{"compound": "N_O defect in a-In-Zn-O (In/Zn = 2/1)", "system": "at the position of a host O atom formerly bound to In (2.04 Å), In (2.05 Å) and In (2.11 Å)", "method": "HISS", "remark": "a learned potential made the glass; not checked against measurements, and a related check on crystals missed; a single hole may be bound too weakly; one site in one model; includes a lasting rearrangement of the glass", "transition level below conduction band (+1/0) [eV]": 1.57, "transition level above valence band (+1/0) [eV]": 1.21}
{"compound": "amorphous InGaZnO4", "system": "O atom (bonded to 3 In and 1 Ga; 3.27 Å from the defect) at an O vacancy holding one H (charge +1; as H on metal; the missing O was bonded to 1 In, 1 Ga and 2 Zn; nearest metals Ga at 1.9 Å, Zn at 2.3 Å, Zn at 2.4 Å, In at 2.5 Å and Zn at 3.2 Å)", "method": "LAK on r2SCAN geometries", "remark": "such values missed their lab check; a learned potential made the glass", "quadrupole coupling C_Q of ¹⁷O [MHz]": -2.54}
{"compound": "gaseous SiCpMe3", "system": "name: (cyclopentadienyl)trimethylsilane", "method": "ωB97X-D3(BJ)", "zero-point energy [eV]": 5.329}
{"compound": "alpha-CaF2", "system": "O in an interstitial position (O_i), using elemental reference phases for the atomic chemical potentials", "method": "r2SCAN with HSE06 band edges", "remark": "a lower state may be missing; the guest may have taken a host atom's site; not checked against measurements", "formation energy with Fermi level in mid gap [eV]": 2.30, "most stable charge with Fermi level in mid gap [e]": -1}
{"compound": "InP", "space_group": "#216", "system": "B_In at the (110) APB, translated along the interface relative to the ideal geometry, total charge 0", "method": "HSE06 on r2SCAN geometries", "remark": "not checked against measurements; the reference site may not be converged", "segregation energy (on the site nearest the fault plane, negative if bound) [eV]": -0.306}
{"compound": "(0001) surface of β-Si3N4 terminated by F (6.0 nm⁻²) and NH (6.0 nm⁻²)", "system": "etch step (*N)2(*NH)SiF + HF(g) + HF(g) → (*N)2SiF2···*NH2 + HF(g) (HF adding across the Si-N back bond (to *NH), with a second HF as the proton's relay), simulation box with 1.50 nm² in-plane area", "method": "r2SCAN+rVV10", "zero-point correction to the activation barrier (from the adsorbed state) [eV]": 0.01, "zero-point correction to the transition-state energy (relative to the separated reactants) [eV]": 0.16, "zero-point correction to the co-adsorption energy of both molecules before reaction [eV]": 0.14, "zero-point correction to the reaction energy (from the separated reactants to the separated products) [eV]": 0.16}
{"compound": "α-quartz SiO2", "space_group": "#154", "system": "vacancy-F pair (V_O–F_O), charge 0, spin 1/2, about C1 symmetry, nucleus: Si with 3 O at 1.62 to 1.63 Å and 1 Si at 2.40 Å, 2.4 Å from the atom with the most spin", "method": "HSE", "remark": "the isotropic part lacks core polarization", "isotropic ²⁹Si hyperfine coupling a [MHz]": -247, "axial ²⁹Si hyperfine coupling b (A∥ = a + 2b) [MHz]": -12.0}
{"compound": "TaI(ads) + H(ads) → Ta(ads) + HI(ads) on Al-terminated Al3Ta(110)", "method": "r2SCAN+rVV10//rev-vdW-DF2", "remark": "this method puts whole depositions too far uphill", "reaction energy (each species adsorbed separately) [eV]": 2.25}
{"compound": "gaseous TaMe4", "system": "name: tetramethyltantalum", "method": "binary-encounter-Bethe (BEB) theory on Hartree-Fock orbitals with an ωB97M-V threshold", "remark": "not checked against measurements; Hartree-Fock's electronic state may differ from DFT's; a structure keeps a stray imaginary mode", "total electron-impact ionization cross section at 8 eV [Å²]": 0.339, "total electron-impact ionization cross section at 10 eV [Å²]": 0.666, "total electron-impact ionization cross section at 12 eV [Å²]": 1.27, "total electron-impact ionization cross section at 15 eV [Å²]": 2.97, "total electron-impact ionization cross section at 20 eV [Å²]": 7.26, "total electron-impact ionization cross section at 30 eV [Å²]": 12.8}
{"compound": "hydroxylated monoclinic ZrO2(-111), with 4.5 bridging OH per nm²", "system": "reaction O-H* + Zr(NMe2)4 → O-Zr(NMe2)3* + HNMe2 (first ligand exchange), 1.33 nm² cell", "method": "RPBE//r2SCAN+rVV10", "remark": "not checked against measurements", "adsorption energy before reaction (negative if bound) [eV]": 0.74, "reaction energy (from the separated reactants to the separated products) [eV]": -0.17, "reaction energy (from the separated reactants to the separated products, at the best site found) [eV]": -0.88, "reaction energy (from the separated reactants to the adsorbed products, before desorption) [eV]": 0.40, "desorption energy of the gaseous product [eV]": -0.57}
{"compound": "H abstraction from adsorbed cyclo[CCH2CH2CHCHCHCH2CH] giving adsorbed cyclo[CCH2CHCHCHCHCH2CH] and adsorbed H on Al-terminated θ-CuAl2(001)", "method": "harmonic transition-state theory on rev-vdW-DF2", "remark": "this method missed its lab check on barriers", "log10 of the forward rate constant in s⁻¹ (200 °C)": 1.7, "log10 of the forward rate constant in s⁻¹ (300 °C)": 3.7, "log10 of the forward rate constant in s⁻¹ (400 °C)": 5.1, "log10 of the backward rate constant in s⁻¹ (300 °C, per site at unit coverages)": 7.0}
{"compound": "gas-phase reaction MoCl4(PMe3)2 + NH3 → MoCl3(NH2)(PMe3)2 + HCl", "method": "PBE0-D3(BJ)", "remark": "not checked against measurements; the saddle lies below the separated products; a lower saddle may have been missed; the barrier from the reactants' complex may be much higher", "activation enthalpy at 298 K (one step, from separated reactants) [kJ/mol]": 44.8, "activation entropy at 298 K and 1 bar (one step, from separated reactants) [J/(mol K)]": -172}
{"compound": "baddeleyite-type HfO2", "system": "O-O pair (O_i–O_i), charge -1, spin 1/2, about C1 symmetry, nucleus: Hf with 8 O at 2.05 to 2.33 Å, 2.16 Å from the atom with the most spin", "method": "HSE", "remark": "this charge is never the stable one", "net spin on the atom (in its Voronoi cell) [electrons]": -0.013, "net s spin on the atom (in its PAW sphere) [electrons]": -0.001, "net p spin on the atom (in its PAW sphere) [electrons]": -0.001, "net d spin on the atom (in its PAW sphere) [electrons]": -0.012}
{"compound": "Ru(0001), with a quarter layer of O in hcp hollows (2×2)", "system": "surface Ru atom (bonded to H and 9 Ru; 1.2 Å below the adsorbate-free surface's top heavy atom; one of 2 alike) beside reacted AsH3 (split into As (on Ru) and 3 × H (on Ru)), coverage 0.99 per nm²", "method": "r2SCAN on r2SCAN+rVV10 geometries", "remark": "other products may be lower", "Bader charge of Ru (ground state) [e]": 0.05, "Bader charge of Ru (with the core hole, counting its charge) [e]": -0.24}
{"compound": "a-TiO2 (4.1 OH/nm²)", "system": "reaction O-H* + MoO2Cl2 → O-MoO2Cl* + HCl at a full inhibitor layer of bis(dimethylamino)dimethylsilane (bound by SiMe2(NMe2)2 + H* → SiC4H12N* + C2H7N; 2.0 per nm²), less one molecule per cell,, in-plane cell area 1.46 nm², pressure of the gas 10 Pa", "method": "transition-state theory on rev-vdW-DF2//r2SCAN+rVV10", "remark": "not checked against measurements; one patch of a glass that a learned potential made; with estimated vibrations", "Arrhenius activation energy of the reaction from the adsorbed state (400 °C) [eV]": 0.78, "log10 of the rate constant of the reaction from the adsorbed state in s⁻¹ (400 °C)": 7.4, "log10 of the reverse rate constant in s⁻¹ (400 °C)": 9.0, "Arrhenius activation energy of desorption of the gaseous product (400 °C) [eV]": 0.26, "log10 of the rate constant of desorption of the gaseous product in s⁻¹ (400 °C)": 13.1, "log10 of the reaction probability per collision (400 °C)": -3.8}
{"compound": "a single Cu adatom on Cu(111) with Co in a quarter of its top layer", "method": "RPBE", "remark": "not checked against measurements; the added element's arrangement is assumed", "hopping diffusion barrier in the easiest direction [eV]": 0.120}
{"compound": "clean W(110) surface", "system": "reaction [C2H5O]* + HfCp(NMe2)3 → NMe2* + [C2H5O]Hf(C5H5)(NMe2)2 (HfCp(NMe2)3 = (cyclopentadienyl)tris(dimethylamido)hafnium) at a full inhibitor layer of ethanol (bound by EtOH → C2H5O* + ½ H2; 6.7 per nm²), 1.48 nm² of surface per supercell", "method": "r2SCAN+rVV10", "remark": "not checked against measurements; an inhibitor lifts off the surface, over an unknown barrier; from a constrained structure, not a true saddle", "transition-state energy (relative to the separated reactants) [eV]": 3.91, "activation barrier (from the adsorbed state) [eV]": 4.68}
{"compound": "clean Mo(110) surface", "system": "reaction Si(OH)(OtBu)3 → Si(OH)(OtBu)2* + OtBu* (Si(OH)(OtBu)3 = tris(tert-butoxy)(hydroxy)silane), 1.12 nm² of surface per supercell", "method": "RPBE//r2SCAN+rVV10", "remark": "r2SCAN+rVV10 missed its lab check on barriers; crowded by its periodic images; the adsorbed molecule has a nearly broken bond", "activation barrier (from the adsorbed state) [eV]": 0.22}
{"compound": "F-terminated α-Al2O3(0001) (15.3 F/nm²)", "system": "ligand transfer F* + SiCl3(CH3) → Cl* + SiFCl2(CH3), which hands Cl to a top Al atom (originally bonded to 3 O and 3 F), periodic surface cell, 1.37 nm² in area", "method": "HSE06-D3(BJ)//r2SCAN+rVV10", "remark": "not checked against measurements; a surface atom is also pulled from its site", "reaction energy (from the separated reactants to the adsorbed products, before desorption) [eV]": 1.62}
{"compound": "pristine Si(001)(2×1)", "system": "band of the wag of AsH2 bonded to Si (one mode per cell) at the reacting site after the step AsH3(g) → AsH2* + H* (at neighbouring atoms of two dimers in one row (bare Si and bare Ge)), computational cell 2.4 nm² in area", "method": "rev-vdW-DF2", "remark": "not checked against measurements; the product may have lower forms", "infrared intensity (per cell, field normal to the surface) [km/mol]": 4.5}
{"compound": "LaMgAg", "space_group": "P-62m", "system": "r2SCAN structure", "method": "HSE06 + Boltzmann transport with a constant mean free path", "remark": "the same calculation in r2SCAN missed its lab check", "ordinary weak-field Hall coefficient at 295 K (negative if electron-like) (field along a) [×10⁻¹⁰ m³/C]": 0.466, "ordinary weak-field Hall coefficient at 295 K (negative if electron-like) (field along c) [×10⁻¹⁰ m³/C]": 7.53, "ordinary weak-field Hall coefficient at 295 K (negative if electron-like) (averaged over directions) [×10⁻¹⁰ m³/C]": 2.82}
{"compound": "the gas-phase dissociative electron attachment e⁻ + CF3CH=CF2 → CF2CHCF2 + F⁻", "system": "parent molecule: 1,1,3,3,3-pentafluoropropene", "method": "ωB97M-V//ωB97X-D3(BJ)", "remark": "not checked against measurements", "thermochemical threshold energy at 0 K [eV]": 1.69}
{"compound": "Au at an Ta site in a-TaC", "system": "mean of the per-site values", "method": "PBEsol on r2SCAN geometries", "remark": "not checked against measurements; a learned potential made the glass", "substitution energy (against bulk Au and bulk Ta) [eV]": 3.35}
{"compound": "asymmetric 40.5° grain boundary (5 -14 3)/(-5 -13 6) (Σ23) in fcc Au", "method": "r2SCAN + Landauer transport", "remark": "this method missed its lab check; a form of nearly equal energy has another resistance", "specific resistance [fΩ m²]": 0.257, "mean electron reflection probability (incident from the (5 -14 3) grain) [%]": 18.6, "mean electron reflection probability (incident from the (-5 -13 6) grain) [%]": 18.1, "Landauer conductance per area [×10¹⁵ S/m²]": 0.7166}